MgGa₂Se₄ (No. 121) | PBEsol | Voigt–Reuss–Hill shear modulus: 18.33 GPa | isotropic Young's modulus in the Voigt–Reuss–Hill (VRH) scheme: 47.55 GPa | C11: 61.54 GPa | C12: 46.82 GPa | C13: 25.27 GPa
HfNbCN (I41md) | mBEEF | DOS within ~0.2 eV of EF: 0.268 states/eV per atom
Ga2Al3As5 (Cm), -2.4% uniaxial strain along [100] | SevenNet-0 (machine-learned potential) (remark: without LO-TO splitting) | highest phonon wavenumber at q = 0 (without LO–TO splitting): 323 cm-1
ordered Cd₀.₇₅Hg₀.₂₅O (No. 10) | r2SCAN+D3(BJ) | DOS within ~0.4 eV of EF: 0.149 states/eV per atom | Γ-point frequency of the computational cell's topmost phonon branch: 412.3 cm-1 | HgO–CdO mixing energy (Pnma endmembers as reference): 42.78 meV per atom
La₃Te₂S (No. 164), pressure: 4 GPa | HSE06 | DOS within ~0.2 eV of EF: 0.495 states/eV per atom
CsLiSe (No. 129) | r2SCAN | mass density: 4.161 g/cm3 | average nearest-neighbour interatomic distance: 2.989 angstrom | cell parameter a: 4.680 angstrom | lattice parameter c: 7.972 angstrom | mean distance d_avg of the 9 nearest atoms from the Cs site: 3.632 angstrom
Cu3AsSe4 (P-43m) | r2SCAN-L | DOS within ~0.4 eV of EF: 0.513 states/eV per atom
Ti₂ZrNi (No. 123) | PBEsol | lowest zone-center optical phonon frequency (negative if imaginary): 131.1 cm-1 | phonon-limited in-plane resistivity ρab at 300 K: 43.09 micro-ohm cm | phonon-limited resistivity along the c axis at 300 K: 56.22 micro-ohm cm | electron-phonon coupling strength λ: 0.676 | electronic mean free path at T = 300 K: 2.810 nm
Ba₂MnTeO₆ (No. 225), ε_biax = +1.5% in the (001) plane, all other strains zero | PBE0 (remark: not the ground state) | net magnetic moment μ: 0.50 μ_B/atom
Sb₂Se₅ (No. 43) | HSE06 | calculated bandgap: 1.85 eV
SnZrSe₃Te (No. 156) | vdW-DF3-opt2 | ΔEf: -0.74 eV atom⁻¹
NiF₃ (No. 167), at the lattice parameters of PdF₃ | PBEsol (remark: without LO-TO splitting) | highest phonon wavenumber at q = 0 (without LO–TO splitting): 435 cm-1
Zn5S2Te3 (I-4m2) | LDA | calculated bandgap: 1.15 eV
ordered In₀.₇₅Al₀.₂₅Sb (No. 156) | r2SCAN | lowest zone-center optical phonon frequency (negative if imaginary): 29.87 cm-1 | average lattice thermal conductivity at 300 K: 11.36 W/(m·K) | lattice thermal conductivity perpendicular to the c axis at 300 K: 12.77 W/(m·K) | lattice thermal conductivity (κxx + κyy + κzz)/3 at 300 K with one isotope per element: 11.44 W/(m·K)
ordered AgIn₀.₅Al₀.₅Se₀.₅S₁.₅ (No. 1) | HSE06 | calculated bandgap: 2.08 eV
3R-MoS2 (R3m), +2% uniaxial strain along [1-100], other dimensions held | rVV10 | lowest zone-center optical phonon frequency (negative if imaginary): 264.4 cm-1
Pb2HfTiO6 (Imm2), at 8 GPa | HISS+SOC (remark: without LO-TO splitting) | highest phonon wavenumber at q = 0 (without LO–TO splitting): 893 cm-1
Ba₂HgCu (No. 160) | MACE-MPA-0 (machine-learned potential) | lowest zone-center optical phonon frequency (negative if imaginary): 51.89 cm-1
Zr₃TaNi₂ (No. 42) | SevenNet-0 (machine-learned potential) (remark: without LO-TO splitting) | highest phonon wavenumber at q = 0 (without LO–TO splitting): 202 cm-1
LuTaO₄ (No. 12) | r2SCAN | ΔEf: -3.46 eV atom⁻¹
ordered In₀.₇₅Al₀.₂₅As₀.₅P₀.₅ (No. 156) | r2SCAN | mass density: 4.717 g/cm3 | average nearest-neighbour interatomic distance: 2.525 angstrom | cell parameter a: 4.160 angstrom | lattice parameter c: 13.70 angstrom | mean distance d_avg of the 4 nearest atoms from the P site: 2.555 angstrom
BaAlZn₂Ga₂ (No. 164) | PBEsol (remark: doubtful) | DOS within ~0.2 eV of EF: 0.459 states/eV per atom
NbAuB (No. 189) | PBEsol | cell volume per atom: 13.2 A^3/atom
V2CO (R3m) | LDA | DOS within ~0.2 eV of EF: 0.718 states/eV per atom | mean Fermi speed: 3.075 10⁵ m/s
ordered Al₀.₅Ga₁.₅Se₃ (No. 8) | r2SCAN | static dielectric constant ε0: 7.7
Hf4Al2SiGe3 (Cm) | PET-OMAD-S (machine-learned potential) | bulk modulus K: 123 GPa
HfAgInSn (Pmmm) | PBEsol | DOS within ~0.2 eV of EF: 0.408 states/eV per atom | mean Fermi speed: 6.507 10⁵ m/s | Voigt–Reuss–Hill shear modulus: 37.09 GPa | isotropic Young's modulus in the Voigt–Reuss–Hill (VRH) scheme: 99.17 GPa | direction-averaged Drude plasma frequency: 5.673 eV | ρ0λ averaged over transport directions: 12.45 10⁻¹⁶ Ω m²
Fe₂BC (No. 38) | r2SCAN+rVV10 | net magnetic moment μ: 1.29 μ_B/atom
ordered In₀.₂₅Al₀.₇₅N (No. 156), pressure: 16 GPa | PBEsol (remark: without LO-TO splitting) | highest phonon wavenumber at q = 0 (without LO–TO splitting): 880 cm-1
NaCuInGaTe₄ (No. 82), at the lattice parameters of AgCuInGaTe₄ | HISS+SOC | calculated minimum direct band gap: 1.712 eV
MnFe2Pd (I4/mmm) | MACE-MPA-0 (machine-learned potential) (remark: not the ground state; doubtful: it relaxed to a cell whose proportions differ from the given one's by over 8%) | Voigt–Reuss–Hill shear modulus: 77.62 GPa | isotropic Young's modulus in the Voigt–Reuss–Hill (VRH) scheme: 197.4 GPa | C11: 245.7 GPa | C12: 129.9 GPa | C13: 104.5 GPa | C33: 165.6 GPa
CoBiTe (No. 31) | PBEsol | DOS within ~0.2 eV of EF: 0.455 states/eV per atom